DFT results

a single Pt adatom on Ni(110)
functional: RPBE
energy change upon incorporation by exchange with a surface atom: 0.024 eV

aqueous deprotonation with ligand loss [CuF(H₂O)₅]⁺ → [CuF(OH)(H₂O)₃] + H₂O + H⁺
functional: LC-ωPBE-D3(BJ)/SMD//B3LYP-D4 with no outer waters and a literature proton hydration energy
remark: the same calculation in ωB97M-V/SMD missed its lab check; the method's mean absolute error on like measurements is 4.1 log units
negative base-10 logarithm of the acid dissociation constant at 25 °C: 7.0

S vacancy near the h-BN/monolayer MoS₂ interface, 1.5 Å into the monolayer MoS2 from interface 2, at a site bonded to 3 Mo, Fermi level at the VBM of monolayer MoS2, against orthorhombic S8
functional: HSE06+D3(BJ)
remark: one site in one model; not converged with the cell's size; a broken-symmetry spin state; not checked against measurements
E_f (q = -1): 5.01 eV

adsorbed WOCl₄ on clean RuAl(110), coverage 1.00 per nm², intact
functional: r2SCAN+rVV10
remark: this method missed its lab check; at best metastable, as a reacted form is lower in r2SCAN+rVV10
E_slab+ads − E_slab − E_ads,free: -3.54 eV

decomposition of CH₃CH₂OH* to CH₃CHOH* + H* on the (0001) surface of ruthenium precovered with ethylbenzene at 1.3 molecules per square nanometer, 1.59 nm² cell, PhEt: ethylbenzene
functional: harmonic transition-state theory on RPBE//rev-vdW-DF2
lg(k_rev/s⁻¹) at 300 °C, site-normalised, unit coverages: 3.7

surface step SiH₂(ads) → SiH(ads) + H(ads) on CsCl-structured RuSi(110) with mixed Ru/Si termination
functional: r2SCAN+rVV10//rev-vdW-DF2
remark: not checked against measurements
reaction energy with each species adsorbed separately: 0.06 eV

additional lithium atom in the amorphous Nb₂O₅ matrix, charge +1, Fermi level at mid-gap, mean over cells' lowest sites
functional: HSE06 on r2SCAN geometries
remark: not checked against measurements; a learned potential made the glass
insertion energy relative to an isolated Li atom: -5.39 eV

first intermediate in the aqueous cleavage of the Si-O bond of Si(OH)3-OH by water (helped by H3PO4), 3 further explicit waters, etchant at 1 mol/L, associative path; at this point: adduct
functional: ωB97M-V/SMD//B3LYP-D4
WBI(Si–O_leaving): 0.44
intrinsic atomic orbital (IAO) charge on the Si center: 1.90 e
IAO charge q(O) of the leaving atom: -0.71 e